Pd₆AuCu₂Sn₃ in Pmmm, neutral Cu antisite on the Sn site (next to 2 Au, 2 Cu and 8 Pd), 24-atom cell by mBEEF → DOS within ~0.4 eV of EF 0.331 states/eV per atom